{"formula": "NbInO3", "case": "neutral Vac_Nb in a sheet, 30-atom host supercell", "xc": "r²SCAN", "remark": "doubtful", "valence band maximum below the vacuum level [eV]": 6.0}
{"formula": "Sn2MgSb2", "sg": "Cmc2_1, no. 36", "case": "(010) surface, film 8.6 angstroms in thickness", "xc": "r²SCAN+SOC", "valence band maximum below the vacuum level [eV]": 4.5}
{"formula": "TlHF2", "sg": "I4/mcm", "case": "(100) surface, 5.9 Å film", "xc": "HSE", "valence band maximum below the vacuum level [eV]": 7.9}
{"formula": "Fe2P2O7", "sg": "C2/m, no. 12", "case": "(010) surface, film 11.9 angstroms in thickness", "xc": "r²SCAN", "remark": "doubtful: the cells may differ in a second way, such as a distortion that only some of them made, so their differences needn't come from the stated change", "valence band maximum below the vacuum level [eV]": 4.1}
{"formula": "SiGeO4", "sg": "Cmmm", "case": "(010) surface, 12.3 Å film", "xc": "HSE06@PBE", "valence band maximum below the vacuum level [eV]": 9.1}
{"formula": "AgAs2", "sg": "P2_1/c, no. 14", "case": "(100) surface, film 11.7 angstroms in thickness", "xc": "HISS+SOC", "valence band maximum below the vacuum level [eV]": 4.7}
{"formula": "ordered Ga0.2Al0.8P0.8As0.2", "sg": "Imm2, no. 44", "case": "(010) surface, film 9.7 angstroms in thickness", "xc": "r²SCAN", "valence band maximum below the vacuum level [eV]": 5.6}
{"formula": "ordered Hf0.5Zr0.5S1.5Se0.5", "sg": "C2/m, no. 12", "case": "sheet, 5-layer slab", "xc": "HSEsol", "valence band maximum below the vacuum level [eV]": 6.6}